First-principles data

At the r²SCAN level, HfZr₃N₄ [Pm3̄m] shows a calculated energy band gap of 0.00 eV.

At the PBE+U level, NaMn₄Co₃O₁₂ [Im3̄] shows a heat of formation of -1.65 eV/atom.